crystal  system  theory  remark  quadrupole coupling constant C_Q of ¹¹⁵In [MHz]
amorphous InGaZnO4  In atom (bonded to 5 O and 1 H; to 5 O without the defect; 2.03 Å from the defect) at an O vacancy holding one H (charge +1; as H on metal; the missing O was bonded to 3 In; nearest metals In at 2.0 Å, In at 2.1 Å, In at 2.3 Å, Zn at 3.1 Å and In at 3.1 Å)  LAK on r2SCAN geometries  such values missed their lab check, which had only other elements; a learned potential made the glass  -192